Simulation summary

At the scalar-relativistic r2SCAN level, a single gas-phase pair of neutral N and Ne atoms (lowest electronic state found, positive if the Ne end is positive) shows an electric dipole moment at an internuclear distance of 0.3 Å of -0.86 D, an electric dipole moment at an internuclear distance of 0.35 Å of -0.67 D, an electric dipole moment at an internuclear distance of 0.4 Å of -0.18 D, an electric dipole moment at an internuclear distance of 0.45 Å of 0.28 D, an electric dipole moment at an internuclear distance of 0.5 Å of 0.13 D and an electric dipole moment at an internuclear distance of 0.6 Å of -1.28 D.

According to scalar-relativistic r2SCAN, a single gas-phase pair of neutral Rb and Sr atoms (lowest electronic state found, positive if the Sr end is positive) has an electric dipole moment at an internuclear distance of 1.3 Å of -0.13 D, an electric dipole moment at an internuclear distance of 1.4 Å of 0.07 D, an electric dipole moment at an internuclear distance of 1.5 Å of 0.14 D, an electric dipole moment at an internuclear distance of 1.6 Å of 0.11 D, an electric dipole moment at an internuclear distance of 1.8 Å of -0.23 D and an electric dipole moment at an internuclear distance of 2 Å of -2.01 D.

At the PBE0-D3(BJ) level, gaseous WHBr3 shows a total dipole moment of 0.55 D, an energy of the highest occupied molecular orbital of -6.50 eV, a theoretical HOMO/LUMO gap, ΔEH-L of 3.45 eV, a ZPE of 23.2 kJ/mol, a standard-state entropy at 298 K of 389 J/(mol K) and a wavenumber of the strongest IR-active mode in the harmonic approximation of 386 1/cm.

At the scalar-relativistic r2SCAN level, a single gas-phase pair of neutral P and In atoms (lowest electronic state found, positive if the In end is positive) shows an electric dipole moment at an internuclear distance of 2 Å of 1.82 D and an electric dipole moment at an internuclear distance of 2.2 Å of 2.29 D.

At the ωB97M-V without VV10//ωB97X-D3(BJ) level, gaseous AlF(OH)2 (name: fluorodihydroxoaluminium) shows a total dipole moment of 1.86 D.

At the ωB97X-D3(BJ) level, gaseous CrH(O)2Cl (remark: a species has a lower, rearranged form) shows a permanent dipole moment of 0.98 D.

According to scalar-relativistic r2SCAN, a single gas-phase pair of neutral Cu and Hf atoms (lowest electronic state found, positive if the Hf end is positive) has an electric dipole moment at an internuclear distance of 0.35 Å of -0.89 D, an electric dipole moment at an internuclear distance of 0.4 Å of 1.51 D, an electric dipole moment at an internuclear distance of 0.45 Å of 1.46 D, an electric dipole moment at an internuclear distance of 0.5 Å of 1.23 D, an electric dipole moment at an internuclear distance of 0.6 Å of 3.79 D and an electric dipole moment at an internuclear distance of 0.7 Å of 3.94 D.

According to PBE0-D3(BJ), gaseous AlBr3(C2H4) has a total dipole moment of 4.09 D, an energy of the highest occupied molecular orbital of -8.11 eV, a theoretical HOMO/LUMO gap, ΔEH-L of 6.05 eV, a ZPE of 150.2 kJ/mol, a standard-state entropy at 298 K of 429 J/(mol K) and a wavenumber of the strongest IR-active mode in the harmonic approximation of 477 1/cm.

At the scalar-relativistic r2SCAN level, a single gas-phase pair of neutral Sr and Te atoms (lowest electronic state found, positive if the Te end is positive) shows an electric dipole moment at an internuclear distance of 2.2 Å of -7.34 D, an electric dipole moment at an internuclear distance of 2.4 Å of -9.02 D and an electric dipole moment at an internuclear distance of 2.6 Å of -10.3 D.

According to scalar-relativistic r2SCAN, a single gas-phase pair of neutral B and Ag atoms (lowest electronic state found, positive if the Ag end is positive) has an electric dipole moment at an internuclear distance of 0.9 Å of -2.03 D, an electric dipole moment at an internuclear distance of 1 Å of -1.61 D, an electric dipole moment at an internuclear distance of 1.1 Å of -1.17 D, an electric dipole moment at an internuclear distance of 1.2 Å of -0.72 D, an electric dipole moment at an internuclear distance of 1.3 Å of -0.29 D and an electric dipole moment at an internuclear distance of 1.4 Å of 0.12 D.

According to ωB97X-D3(BJ), gaseous MoH(OSiH2OSiH3)Cp2 has a permanent dipole moment of 4.93 D.

At the PBE0-D3(BJ) level, gaseous CoCp2 (remark: a ground state's spin is unsure) shows a permanent electric dipole moment of 0.00 D, a HOMO level of -4.39 eV, a theoretical energy gap between the HOMO and LUMO of 3.19 eV, a zero-point energy of 439.1 kJ/mol and a Sm° (T = 298 K) of 394 J/(mol K).

According to PBE0-D3(BJ), gaseous SnCl2(CO) has a total dipole moment of 3.47 D, an energy of the highest occupied molecular orbital of -7.79 eV, a theoretical HOMO/LUMO gap, ΔEH-L of 5.41 eV, a ZPE of 21.8 kJ/mol, a standard-state entropy at 298 K of 385 J/(mol K) and a wavenumber of the strongest IR-active mode in the harmonic approximation of 326 1/cm.

According to PBE0-D3(BJ), gaseous SiMe3(NEtMe) has a total dipole moment of 0.25 D, an energy of the highest occupied molecular orbital of -5.97 eV, a theoretical HOMO/LUMO gap, ΔEH-L of 5.73 eV, a ZPE of 582.0 kJ/mol, a standard-state entropy at 298 K of 461 J/(mol K) and a wavenumber of the strongest IR-active mode in the harmonic approximation of 853 1/cm.

At the scalar-relativistic r2SCAN level, a single gas-phase pair of neutral Cd and Sb atoms (lowest electronic state found, positive if the Sb end is positive) shows an electric dipole moment at an internuclear distance of 2.4 Å of -3.25 D, an electric dipole moment at an internuclear distance of 2.6 Å of -0.15 D and an electric dipole moment at an internuclear distance of 2.8 Å of -0.39 D.

According to scalar-relativistic r2SCAN, an isolated pair of neutral Ar and Sc atoms (lowest electronic state found, positive if the Sc end is positive) has an electric dipole moment at an internuclear distance of 1.1 Å of -0.01 D, an electric dipole moment at an internuclear distance of 1.2 Å of 0.36 D, an electric dipole moment at an internuclear distance of 1.3 Å of 0.57 D, an electric dipole moment at an internuclear distance of 1.4 Å of 0.39 D, an electric dipole moment at an internuclear distance of 1.5 Å of -0.02 D and an electric dipole moment at an internuclear distance of 1.6 Å of -0.57 D.

At the ωB97M-V without VV10//ωB97X-D3(BJ) level, gaseous La(iPrCp)2 (name: bis(isopropylcyclopentadienyl)lanthanum) shows a total dipole moment of 2.09 D.

At the ωB97M-V without VV10//ωB97X-D3(BJ) level, gaseous In(C5Me5)Me2 (name: dimethyl(pentamethylcyclopentadienyl)indium) shows a total dipole moment of 0.86 D.

At the ωB97M-V without VV10//ωB97X-D3(BJ) level, gaseous ZrO2 (name: zirconium dioxide) shows a total dipole moment of 8.12 D.

According to scalar-relativistic r2SCAN, a single gas-phase pair of neutral Sn and Xe atoms (lowest electronic state found, positive if the Xe end is positive) has an electric dipole moment at an internuclear distance of 0.35 Å of 4.13 D, an electric dipole moment at an internuclear distance of 0.4 Å of 5.79 D, an electric dipole moment at an internuclear distance of 0.45 Å of 0.91 D, an electric dipole moment at an internuclear distance of 0.5 Å of 0.49 D, an electric dipole moment at an internuclear distance of 0.6 Å of 0.03 D and an electric dipole moment at an internuclear distance of 0.7 Å of 1.02 D.

At the scalar-relativistic r2SCAN level, an isolated pair of neutral B and Ta atoms (lowest electronic state found, positive if the Ta end is positive) shows an electric dipole moment at an internuclear distance of 1 Å of -0.21 D, an electric dipole moment at an internuclear distance of 1.1 Å of 1.91 D, an electric dipole moment at an internuclear distance of 1.2 Å of 3.31 D, an electric dipole moment at an internuclear distance of 1.3 Å of 3.85 D, an electric dipole moment at an internuclear distance of 1.4 Å of 4.03 D and an electric dipole moment at an internuclear distance of 1.5 Å of 2.66 D.

According to scalar-relativistic r2SCAN, an isolated pair of neutral Na and Hf atoms (lowest electronic state found, positive if the Hf end is positive) has an electric dipole moment at an internuclear distance of 1.2 Å of -0.21 D, an electric dipole moment at an internuclear distance of 1.3 Å of -0.67 D, an electric dipole moment at an internuclear distance of 1.4 Å of -1.11 D, an electric dipole moment at an internuclear distance of 1.5 Å of -1.28 D, an electric dipole moment at an internuclear distance of 1.6 Å of -1.52 D and an electric dipole moment at an internuclear distance of 1.8 Å of -2.11 D.

At the ωB97M-V without VV10//ωB97X-D3(BJ) level, gaseous MgH(NHMe) (name: hydrido(methylamido)magnesium) shows a total dipole moment of 0.64 D.

According to scalar-relativistic r2SCAN, a single gas-phase pair of neutral Mn and Ru atoms (lowest electronic state found, positive if the Ru end is positive) has an electric dipole moment at an internuclear distance of 2 Å of -0.11 D.